Q: What does r2SCAN give for a (151)-oriented orthorhombic Ti₂ZnGa₃ surface in Cmmm, no. 65?
A: The γ_surf is 1.6 J/m2.

Task: estimate the r2SCAN result for a (130)-oriented monoclinic Ta₃Al₂Si₄ surface in C2, no. 5.
Answer: γ_surf 2.3 J/m2

Q: What does r2SCAN give for the (211) surface of B2 ScAl in Pm-3m?
A: The γ_surf is 1.5 J/m2.

Task: estimate the r2SCAN result for a (101)-oriented orthorhombic Hf₆Fe₅Cu surface in Immm, no. 71.
Answer: γ_surf 2.4 J/m2